Simulation summary

DFT (r2SCAN) gives orthorhombic Ta5VPdAu (Pmm2) (m/n superlattice, m = 1, n = 1) a ρ of 15.35 g/cm^3, an average nearest-neighbor distance of 2.625 Å, a unit-cell edge length a of 5.162 Å, a b-axis length of 5.173 Å, a unit-cell parameter c of 5.101 Å and a mean nearest-neighbour (NN) distance of gold for a coordination number of 12 of 2.880 Å.

PET-OMat-S (machine-learned potential) gives tetragonal Cs2CaMgSb2 (P-4m2) an elastic tensor component C44 of 8.21 GPa, a maximum phonon frequency at Γ (simulation cell) of 206.9 cm^-1, a Poisson's ratio (Voigt–Reuss–Hill average) of 0.237, a speed of sound (longitudinal, polycrystalline) of 2.860 km/s, a vt (polycrystal) of 1.680 km/s and a Debye temperature from elastic constants of 161.3 K.

DFT (r2SCAN) predicts that L12 TiPt3 (Pm-3m) has a computed band gap Eg of 0.00 eV.

mBEEF predicts that orthorhombic VMoNi4 (Pmmn) (m/n superlattice, m = 2, n = 2) has an electronic DOS in a window of about ±0.4 eV centered on the Fermi energy of 0.731 states/eV per atom.